Simulation summary

Task: estimate the r2SCAN+rVV10 result for an YSe(100)/MgAl$_2$O$_4$(100) junction.
Answer: shortest distance across the interface 2.10 Å

Task: estimate the r2SCAN+rVV10 result for a Th(111)/CoF$_2$(100) junction.
Answer: shortest distance across the interface 2.29 Å and interfacial dipole energy -1.27 eV

Q: What does r2SCAN+rVV10 give for P4/mmm CoPt(100) on Pnma Cr3C2(001), fit 2?
A: The shortest distance across the interface is 2.20 Å.

Task: estimate the r2SCAN+rVV10 result for Fm-3m Pt(110) on Pm-3m SrTiO3(110), fit 2.
Answer: shortest distance across the interface 1.98 Å and interfacial dipole energy 0.770 eV

Q: What does r2SCAN+rVV10 give for a HfSi$_2$(010)/tetragonal HfO$_2$(001) junction?
A: The shortest distance across the interface is 2.08 Å and the interfacial dipole energy is 0.0158 eV.

Task: estimate the r2SCAN+rVV10 result for a TiN(100)/SrGd$_2$O$_4$(100) junction.
Answer: shortest distance across the interface 1.97 Å and interfacial dipole energy 1.56 eV

Task: estimate the r2SCAN+rVV10 result for Cmcm ZrSi2(010) on F-43m InAs(110).
Answer: shortest distance across the interface 2.58 Å and interfacial dipole energy -1.19 eV

Q: What does r2SCAN+rVV10 give for a Cu(100)/CaSb$_2$O$_6$(10$\bar{1}$2) junction, lattice match 2?
A: The shortest distance across the interface is 1.92 Å and the interfacial dipole energy is 0.254 eV.

Task: estimate the r2SCAN+rVV10 result for a TmAu(100)/ZnGeP$_2$(100) junction.
Answer: shortest distance across the interface 2.56 Å and interfacial dipole energy -0.661 eV

Q: What does r2SCAN+rVV10 give for a MoP$_2$(111)/Sb$_2$Te$_3$(0001) junction?
A: The shortest distance across the interface is 2.90 Å and the interfacial dipole energy is 0.399 eV.

Task: estimate the r2SCAN+rVV10 result for a Ba$_2$BiSbO$_6$(01$\bar{1}$2)/Si(100) junction.
Answer: shortest distance across the interface 1.66 Å

Q: What does r2SCAN+rVV10 give for a K(100)/KYS$_2$(10$\bar{1}$4) junction?
A: The shortest distance across the interface is 3.18 Å and the interfacial dipole energy is -0.149 eV.